Simulation summary

Compound  System  Method  Remark  Core-level Hf 4f7/2 binding energy (from the vacuum level of the adsorbate-free surface, calibrated to one measured line) [eV]
hydroxylated monoclinic HfO2(001) surface (7.6 bridging OH/nm²)  Hf atom (in C7H11HfN; bonded to N and 5 C, and to 3 O of the surface) of the adsorbed product of the step O-H* + O-Hf(C5H5)(NMe2)2* → (O)2Hf(C5H5)(NMe2)* + HNMe2 (earlier: HfCp(NMe2)3 binds at O-H and loses NMe2 as HNMe2), surface coverage 0.95 nm⁻²  HSE06 ΔSCF on r²SCAN+rVV10 geometries  its lab check passed, but had no case like this; its calibration, in a metal, may not carry over; the product may have lower forms; less sure for a transition metal in a compound  21.33